Mg4NiPtS8 (C2/m), -1.6% uniaxial strain along [100] | DFT (r2SCAN) | longest distance from S to its first shell of neighbours 2.570 Å | mean transverse strain 0.571 %
monoclinic Zn4BeMgS6 (Cm), -2% uniaxial deformation along [100] | hybrid DFT (HSE06) | longest distance from S to its first shell of neighbours 2.440 Å | mean transverse strain 0.589 %
monoclinic C20H8S2 (P21/c), external pressure of 4 GPa | HSE06+D3 | longest distance from S to its first shell of neighbours 1.750 Å | change in volume -17.06 %
orthorhombic Lu2S3 (Pnma), +1% uniaxial deformation along [001] | DFT (r2SCAN) | longest distance from S to its first shell of neighbours 2.806 Å | mean transverse strain -0.260 %
Pb5SnS6 (P2/m), at 1.5 GPa | DFT (r2SCAN) | longest distance from S to its first shell of neighbours 2.982 Å | change in volume -2.439 %
dimorphite (As4S3) (Pnma), external pressure of 1.5 GPa | HSE06+D3 | longest distance from S to its first shell of neighbours 2.236 Å | change in volume -14.56 %
triclinic C51H33Cl3O4S4 (P1) | rVV10 | longest distance from S to its first shell of neighbours 1.767 Å
triclinic C8H16N2O8S2 (P-1), -1.5% uniaxial deformation along [001] | HSE06+D3 | longest distance from S to its first shell of neighbours 1.338 Å
monoclinic S (C2/c), external pressure of 4 GPa | HSE06+D3 | longest distance from S to its first shell of neighbours 2.050 Å | change in volume -23.57 %
Li2CuSbS4 (Pc), +2% biaxial strain in the (001) plane | DFT (r2SCAN) | longest distance from S to its first shell of neighbours 2.504 Å | strain normal to the (001) plane -1.629 %
triclinic NbS3, +0.8% equibiaxial strain in (001) | HSE06+D3 | longest distance from S to its first shell of neighbours 2.663 Å | strain normal to the (001) plane -0.483 %
monoclinic ordered Cd0.125Hg0.375Mg0.5S0.25Se0.75 (Cm), +1% uniaxial deformation along [010] | hybrid DFT (HSE06) | longest distance from S to its first shell of neighbours 2.594 Å | mean transverse strain -0.353 %